Computed values

[LDA] InPdTi₆ (Pm3̄): atomic volume = 15.8 Å³ per atom
[HISS] RuHfI₆ (P3̄1m), under biaxial strain of -0.75% in the (0001) plane: calculated band-gap energy = 2.95 eV
[PBEsol] V4GaSnC2 (P-6m2): elastic stiffness constant C33 = 305.0 GPa, elastic stiffness constant C44 = 124.7 GPa, VRH Poisson's ratio = 0.243, polycrystalline longitudinal elastic wave velocity vl = 6.863 km/s, transverse sound velocity vt of the polycrystalline aggregate = 3.997 km/s, θD^el = 571.7 K
[r2SCAN+rVV10] RuTi₂Zr₂ (R3̄m): E_form = -0.34 eV per atom